Computed values

Formula, Symmetry, Case, Theory, Remark, Valence band maximum below the vacuum level [eV], experimental value
AsSbSe₂Te, R3m, "isolated sheet, 1 layer thick", HSE06@PBE, doubtful, 5.65, -
Li₄NCl(112̄0) surface, R3̄m, d_slab = 5.4 Å, HSE06@PBE, -, 3.79, -
tetragonal BaO2, I4/mmm, "(001) surface, 3.5 Å film", DFT (LDA), -, 4.61, -
InAlS3, R3c, "(11-20) surface, 12.6 Å film", DFT (PBEsol), -, 6.13, -
AlBN2, P3m1, "(11-20) surface, 8.6 Å film", hybrid DFT (HSE06), -, 5.82, -
α-cristobalite-like carbon dioxide(0 0 1) surface, -, d_slab = 12.7 Å, WC, -, 8.83, -
IrSbTe, Pca21, "(100) surface, 12.8 Å film", HSE06@PBE, -, 5.13, -
Hf₃Zr₂S₁₀, C2/m, "isolated sheet, 2-layer stack", PBE+D3(BJ), -, 6.35, -
wurtzite AlN, P63mc, "(11-20) surface, 9.3 Å film", DFT (r2SCAN), -, 6.08, "AlN (P63mc): ionisation energy 9.5 eV (air-exposed epitaxial film, unchanged after sputter and anneal, synchrotron ARUPS)"
SrCu₂O₃(1 0 0) surface, Pmmn, d_slab = 8.0 Å, DFT (PBE), -, 4.22, -
MgZnO₂(112̄0) surface, P3m1, d_slab = 6.6 Å, PBEsol+D3, -, 5.62, -
β-gallium nitride(1 1 0) surface, -, d_slab = 7.9 Å, HSE06@PBE, -, 6.63, GaN (P63mc): ionisation energy 7.5 eV (p-type; sum of electron affinity and band gap)